We ran r2SCAN+rVV10//rev-vdW-DF2 on hydrogen abstraction from N2H4* by acac*, yielding NH2NH* and Hacac*, on Rh(211) (Hacac: acetylacetone (enol), acac: acetylacetonate) (remark: the same calculation in rev-vdW-DF2 missed its lab check; a lower minimum lies just before the saddle; the slab's lower magnetic state isn't used) and found that its activation barrier from the separately adsorbed reactants is 0.45 eV.

We ran rev-vdW-DF2 on the reaction H2* + F* → HF* + H* on Al/Rh-terminated RhAl(110) (remark: this method missed its lab check) and found that its activation barrier from the separately adsorbed reactants is 0.66 eV.

When the surface step CH3C(CH)C(CH2)CH2* + O* → CH3C(C)C(CH2)CH2* + OH* on the (10-15) face of ruthenium is calculated with r2SCAN+rVV10//rev-vdW-DF2 (remark: the same calculation in rev-vdW-DF2 missed its lab check), the activation barrier from the separately adsorbed reactants is 1.09 eV.

When the reaction WO2Cl2* + Zn* → WO2Cl* + ZnCl* on W(110) is calculated with r2SCAN+rVV10//rev-vdW-DF2 (remark: the same calculation in rev-vdW-DF2 missed its lab check; a pose with a barely broken bond is lower; only an estimate, as no saddle converged), the activation barrier from the separately adsorbed reactants is 0.29 eV.

When the reaction SiBr* + H* → HBr* + Si* on Si-terminated C54-TiSi2(111) is calculated with optB88-vdW//rev-vdW-DF2 (remark: the same calculation in rev-vdW-DF2 missed its lab check; only an estimate, as no saddle converged), the activation barrier from the separately adsorbed reactants is 1.49 eV.

We ran optB88-vdW//rev-vdW-DF2 on AlH(CH3)2* + Ti(CH3)Cl3* -> AlH(CH3)2Cl* + Ti(CH3)Cl2* on γ-TiAl(110) with Al termination (remark: the same calculation in rev-vdW-DF2 missed its lab check) and found that its activation barrier from the separately adsorbed reactants is 0.85 eV.

When the surface step CH3C(CH)O* + O* → CH3C(C)O* + OH* on the (321) face of molybdenum is calculated with r2SCAN+rVV10//rev-vdW-DF2 (remark: the same calculation in rev-vdW-DF2 missed its lab check), the activation barrier from the separately adsorbed reactants is 1.26 eV.

We ran r2SCAN+rVV10//rev-vdW-DF2 on the reaction Ti(N(CH3)2)2(CH3)Cl* + H* → Ti(N(CH3)2)2Cl* + CH4* on Al-terminated Al3Ti(110) (remark: the same calculation in rev-vdW-DF2 missed its lab check) and found that its activation barrier from the separately adsorbed reactants is 0.80 eV.